Simulation summary

We ran r²SCAN+SOC on a neutral Nb-on-Al antisite defect (Nb_{Al}) in trigonal Sr3NbAl2O9 (No. 164) (supercell of 45 atoms) and found that its average DOS within approximately ±0.4 eV of the Fermi level is 0.241 states/eV per atom.
We ran TM on hexagonal Ti3Co2Al3(10-10) surface (No. 189) (5.8 Å thick film) and found that its average DOS within approximately ±0.2 eV of the Fermi level is 0.986 states/eV per atom.
We ran r²SCAN+SOC on orthorhombic Zr2NbMoS8 (No. 44) and found that its average DOS within approximately ±0.4 eV of the Fermi level is 0.284 states/eV per atom.
We ran SevenNet-l3i5 (machine-learned potential) on tetragonal Pd8TeS (No. 81) and found that its shear sound speed (polycrystalline) is 1.735 km s⁻¹ and its Debye temperature from elastic wave velocities is 229.4 K.
When monoclinic Ba3CaLa2Nb2O12 (No. 6) is calculated with SevenNet-0+D3(BJ) (machine-learned potential), the V/N is 16 Å^3/atom.
We ran PBEsol+DMFT on orthorhombic ZrNb2C3(010) surface (No. 71) (4.5 Å thick film) and found that its long-time d-shell moment in the paramagnet (maximum over sites) is 0.056 Bohr magnetons, its largest instantaneous d-shell magnetic moment is 1.662 Bohr magnetons and its quasiparticle mass renormalization is 1.051.
We ran HSE12s on trigonal TlNO2 (thallium nitrite) (No. 152) and found that its calculated E_g (direct) is 3.513 eV.
We ran r2SCAN on Pb substituting for Ta in Ta2Nb2MoP5 (P-6m2) (1 in 6) and found that its cell length a is 3.332 angstrom, its c is 16.66 angstrom, its average distance from the impurity site to the 6 nearest atoms is 2.724 angstrom and its relative change in mean atomic volume is 2.775 %.
When orthorhombic CaCuO2(110) surface (No. 65) (18.9 Å thick film) is calculated with r2SCAN, the avg. NN distance r_NN is 1.983 angstrom, the distance between the top and bottom atomic planes of the slab is 18.01 angstrom and the minimum distance between any two atoms is 1.753 angstrom.
We ran HSE12s on substitutional Mo on the Hf site (Mo_{Hf}) (site 3 of 5) in trigonal Hf5ZrC3N3 (No. 156) (1 of 15 replaced) and found that its average DOS within approximately ±0.4 eV of the Fermi level is 0.188 states/eV per atom.
We ran LDA on the (101) surface of Ti3Ru2 (P4/mmm) (11.9 Å film) and found that its average DOS within approximately ±0.2 eV of the Fermi level is 0.789 states/eV per atom.
We ran HSE06 on a neutral missing I atom (v_{I}) in a sheet of BaPbI (supercell of 24 atoms) (remark: doubtful) and found that its total spin moment per cell is 1 Bohr magnetons.
We ran LDA on a neutral missing Si atom (v_{Si}) (next to 8 Mo and 2 Si) in monoclinic Mo9NiSi6 (No. 5) (supercell of 32 atoms) and found that its average DOS within approximately ±0.4 eV of the Fermi level is 0.622 states/eV per atom.
When tetragonal WIrRh3Ni3 (No. 115) is calculated with r2SCAN, the V/N is 13 Å^3/atom.
When rhombohedral Sc2BiTe (No. 166) is calculated with r2SCAN, the average DOS within approximately ±0.2 eV of the Fermi level is 0.560 states/eV per atom and the Fermi-surface average of v_F is 4.701 10⁵ m/s.
We ran LDA on a film with its surfaces parallel to the (110) planes of ZrAuGa (around 13 angstroms thick, outermost gallium swapped out for aluminum) and found that its average DOS within approximately ±0.2 eV of the Fermi level is 0.406 states/eV per atom.